Within r2SCAN+rVV10, KSbTe in P4/nmm is found to have a net magnetic moment of 0.00 μB/atom.

Li3P in P6_3/mmc was studied in LDA, where its net magnetic moment equals 0.00 μB/atom.

TbNi2As2 in P4/nmm was studied in r²SCAN (remark: 4f moments left out), where its net magnetic moment equals 0.00 μB/atom.

Mg2BeP2 in P3m1 was studied in r²SCAN, where its net magnetic moment equals 0.00 μB/atom.

Within r²SCAN, SrAgAs in P6_3/mmc is found to have a net magnetic moment of 0.00 μB/atom.

CaCd2N2 in P-3m1 was studied in r²SCAN, where its net magnetic moment equals 0.00 μB/atom.

CuGa4 in P4/mmm was studied in r2SCAN+rVV10, where its net magnetic moment equals 0.00 μB/atom.

Within r²SCAN, V4MoO13 in Pmm2 is found to have a net magnetic moment of 0.00 μB/atom.

Within r2SCAN+rVV10, TaI3F6 in P1 is found to have a net magnetic moment of 0.00 μB/atom.

alpha-LaS2 in P21/c was studied in r²SCAN, where its net magnetic moment equals 0.00 μB/atom.

Na2Ca3AgSb3 in Amm2 was studied in HSE, where its net magnetic moment equals 0.00 μB/atom.

Within r²SCAN, PaIrGa2 in Cmcm is found to have a net magnetic moment of 0.00 μB/atom.

Within r2SCAN+rVV10, BaAlGeF in P4/nmm is found to have a net magnetic moment of 0.00 μB/atom.

Within GGA-PBE, Ag3TeI in Pmm2 is found to have a net magnetic moment of 0.00 μB/atom.

Within r2SCAN+rVV10, CsHgCl3 in I4/mmm is found to have a net magnetic moment of 0.00 μB/atom.

Within r2SCAN+rVV10, YZn3 in Pnma is found to have a net magnetic moment of 0.00 μB/atom.

GaSnBr3 in R-3 was studied in optB86b-vdW, where its net magnetic moment equals 0.00 μB/atom.

Within r²SCAN, Ti2CN in P6_3/mmc is found to have a net magnetic moment of 0.00 μB/atom.

Within r²SCAN, Bi2O2S in Pnnm is found to have a net magnetic moment of 0.00 μB/atom.

Li2MoO4 in I-42m was studied in r²SCAN, where its net magnetic moment equals 0.00 μB/atom.

Within r²SCAN, LaFe12B6 in R-3m is found to have a net magnetic moment of 1.36 μB/atom.

NaPa3O8 in Cmmm was studied in r2SCAN+rVV10, where its net magnetic moment equals 0.00 μB/atom.

ZnGeSiO5 in C2/c was studied in HSE, where its net magnetic moment equals 0.00 μB/atom.

Within r²SCAN, CaPtB in P-6m2 is found to have a net magnetic moment of 0.00 μB/atom.